Calculations on tetragonal YZnIn2 in P4/mmm with LDA yield a calculated bandgap of 0.00 eV. Calculations on stannite Cu2HgSnTe4 (+0.75% biaxial strain in the (001) plane) with PET-MAD-S 1.6 (machine-learned potential) yield a lowest zone-center optical phonon frequency (negative if imaginary) of 40.71 cm-1. Calculations on trigonal Sn4TiS4Se6 in P3m1 with rVV10 yield a ΔEf of -0.52 eV per atom. With HSEsol, we obtain for monoclinic Li3Tl2Br5 in C2/m a calculated bandgap of 3.76 eV. Calculations on cubic Ba3La in Fm-3m with WC yield a second-order elastic constant C44 of 15.54 GPa, a VRH Poisson's ratio of 0.197, an isotropic aggregate VP of 2.502 km s⁻¹, a transverse wave speed cT in a polycrystalline solid of 1.537 km s⁻¹ and a Debye temperature (elastic) of 139.5 K. With SOGGA, we obtain for trigonal Cd2Hg4STe5 in P3m1 a ΔEf of -0.18 eV per atom. Calculations on Nb3Co in Fm-3m with HSE06 yield a compression modulus of 195 GPa. With PBEsol, we obtain for T′-La2CuO4 in I4/mmm a ΔEf of -2.68 eV per atom.